compound; symmetry; case; functional; remark; result; expt.
CuO; P4₂/mmc, No. 131; -; DFT-r2SCAN; -; "a 2.894 Å; unit cell dimension c 5.125 Å; mass density 6.154 g/cm^3; ⟨dNN⟩ 1.933 Å; mean nearest-neighbour (NN) distance of oxygen for a coordination number of 4 1.933 Å"; CuO (C2/c): density 6.4 g/cm³ (293 to 298 K)
In₄As₃Sb; R3m, No. 160; -0.5% biaxial strain parallel to (0001); DFT-r2SCAN; -; "a 4.377 Å; unit cell dimension c 43.29 Å; mass density 5.588 g/cm^3; ⟨dNN⟩ 2.662 Å; shortest bond length from As to its first coordination sphere 2.636 Å; maximum first-shell As–neighbour separation r_max 2.668 Å"; -
SnGe; R-3m, No. 166; -; DFT-r2SCAN; -; "a 4.334 Å; unit cell dimension c 21.49 Å; mass density 5.452 g/cm^3; ⟨dNN⟩ 2.627 Å; shortest bond length from Sn to its first coordination sphere 2.650 Å; maximum first-shell Sn–neighbour separation r_max 2.753 Å"; -
MnRuP₄; P2/m, No. 10; -; DFT-r2SCAN; -; "a 5.079 Å; unit cell dimension b 2.826 Å; unit cell dimension c 5.854 Å; mass density 5.531 g/cm^3; ⟨dNN⟩ 2.277 Å; conventional unit cell angle β 90.45 deg"; -
Zn₂AlBiO₆; R3, No. 146; -; DFT-r2SCAN; -; "a 5.187 Å; unit cell dimension c 13.94 Å; mass density 7.096 g/cm^3; ⟨dNN⟩ 1.960 Å"; -
CsICl₆; R-3m, No. 166; -; DFT-r2SCAN; -; "a 10.06 Å; unit cell dimension c 9.009 Å; mass density 2.980 g/cm^3; ⟨dNN⟩ 2.640 Å"; -
TiTaAl₂; Pmmm, No. 47; -; DFT-PBEsol; -; "a 2.814 Å; unit cell dimension b 4.065 Å; unit cell dimension c 5.610 Å; mass density 7.318 g/cm^3; ⟨dNN⟩ 2.795 Å"; -
CaN₂Cl₂; C2/m, No. 12; +2.4% biaxial strain parallel to (001); HSE06+D3; -; "a 7.277 Å; unit cell dimension b 4.200 Å; mass density 1.698 g/cm^3; ⟨dNN⟩ 2.104 Å; out-of-plane strain ε⊥ for the (001) orientation -1.967 %"; -
SrBi2ZrO6; R3; -; DFT-r2SCAN; -; "a 6.034 Å; unit cell dimension c 15.10 Å; mass density 7.250 g/cm^3; ⟨dNN⟩ 2.180 Å; shortest bond length from O to its first coordination sphere 2.055 Å; maximum first-shell O–neighbour separation r_max 2.437 Å"; -
Al2NP; Pmc21; -1.5% uniaxial strain along [010]; DFT-r2SCAN; -; "a 3.483 Å; unit cell dimension b 5.950 Å; unit cell dimension c 5.636 Å; mass density 2.813 g/cm^3; ⟨dNN⟩ 2.021 Å; shortest bond length from N to its first coordination sphere 1.906 Å"; -
Li₃LaSb₂; P-3m1, No. 164; -; DFT-HSE06; -; "a 4.617 Å; unit cell dimension c 7.440 Å; mass density 4.876 g/cm^3; ⟨dNN⟩ 2.869 Å"; -
SnGeSiO6; P312; -4.5% biaxial strain in the (0001) plane; DFT-r2SCAN; -; "a 4.548 Å; unit cell dimension c 4.562 Å; mass density 6.410 g/cm^3; ⟨dNN⟩ 1.792 Å; shortest bond length from Sn to its first coordination sphere 2.049 Å; maximum first-shell Sn–neighbour separation r_max 2.049 Å"; -
CaO₂; Immm, No. 71; -; DFT-HSE06; -; "a 3.979 Å; unit cell dimension b 4.218 Å; unit cell dimension c 4.591 Å; mass density 3.107 g/cm^3; ⟨dNN⟩ 1.787 Å"; CaO2 (I4/mmm): density 3.23 g/cm³
ZrTi₂Ni₃Si₃; P3m1, No. 156; -1.5% biaxial strain parallel to (0001); DFT-r2SCAN; -; "a 3.914 Å; unit cell dimension c 9.889 Å; mass density 5.661 g/cm^3; ⟨dNN⟩ 2.394 Å; shortest bond length from Zr to its first coordination sphere 2.455 Å; maximum first-shell Zr–neighbour separation r_max 2.548 Å"; -
Mg₂CdHgTe₄; P3m1, No. 156; -2% biaxial strain parallel to (0001); DFT-HSE06; -; "a 4.518 Å; unit cell dimension c 15.27 Å; mass density 5.366 g/cm^3; ⟨dNN⟩ 2.793 Å; shortest bond length from Te to its first coordination sphere 2.778 Å; maximum first-shell Te–neighbour separation r_max 2.837 Å"; -
Si3C; P-3m1; +2% uniaxial strain along [11-20]; DFT-r2SCAN; -; "a 3.409 Å; unit cell dimension c 11.70 Å; mass density 2.683 g/cm^3; ⟨dNN⟩ 2.023 Å; shortest bond length from C to its first coordination sphere 1.914 Å; maximum first-shell C–neighbour separation r_max 2.066 Å"; -
LaRhSi₃; Fmm2, No. 42; -; DFT-r2SCAN; -; "a 6.043 Å; unit cell dimension b 6.037 Å; unit cell dimension c 9.872 Å; mass density 6.014 g/cm^3; ⟨dNN⟩ 2.537 Å; mean nearest-neighbour (NN) distance of rhodium for a coordination number of 5 2.386 Å"; -
Rh3AgGa2; P4/mmm; -; DFT-r2SCAN; -; "a 2.987 Å; unit cell dimension c 9.575 Å; mass density 10.81 g/cm^3; ⟨dNN⟩ 2.582 Å; mean nearest-neighbour (NN) distance of silver for a coordination number of 8 2.827 Å"; -
CaNi₃Al₂; P6/mmm, No. 191; under 8 GPa pressure; DFT-r2SCAN; -; "a 5.115 Å; unit cell dimension c 3.707 Å; mass density 5.341 g/cm^3; ⟨dNN⟩ 2.467 Å; shortest bond length from Ni to its first coordination sphere 2.370 Å; maximum first-shell Ni–neighbour separation r_max 2.557 Å"; -
GePb₂Te₃; P-3m1, No. 164; under 4 GPa pressure; DFT-HSE06; -; "a 4.346 Å; unit cell dimension c 10.80 Å; mass density 8.176 g/cm^3; ⟨dNN⟩ 3.054 Å; shortest bond length from Pb to its first coordination sphere 3.155 Å; maximum first-shell Pb–neighbour separation r_max 3.166 Å"; -
LiMgHgBi; F-43m; -; DFT-HSE06; -; "a 7.152 Å; mass density 8.002 g/cm^3; ⟨dNN⟩ 3.097 Å"; -
Ti₂TaAlC₂; P6₃mc, No. 186; -; DFT-r2SCAN; -; "a 3.084 Å; unit cell dimension c 18.64 Å; mass density 7.085 g/cm^3; ⟨dNN⟩ 2.248 Å"; -
DyTi₂Co₂; Fmmm, No. 69; -; DFT-PBEsol; -; "a 5.777 Å; unit cell dimension b 5.786 Å; unit cell dimension c 9.735 Å; mass density 7.676 g/cm^3; ⟨dNN⟩ 2.491 Å; mean nearest-neighbour (NN) distance of dysprosium for a coordination number of 16 3.140 Å"; -
TeS2; C2; +1.2% biaxial strain in the (100) plane; r2SCAN+D3(BJ); doubtful: two programs disagree under rev-vdW-DF2; "a 7.773 Å; unit cell dimension b 4.234 Å"; -